Computed values

Q: What does GGA-PBEsol give for randomly placed Ag atoms on Cu sites in Cu (space group Fm-3m) (5.8 per 100 lattice sites)?
A: The shortest Ag–Ag distance is 2.63 Å, the smallest separation between any silver atom and its nearest copper neighbour is 2.52 Å and the shortest Cu–Cu distance is 2.43 Å.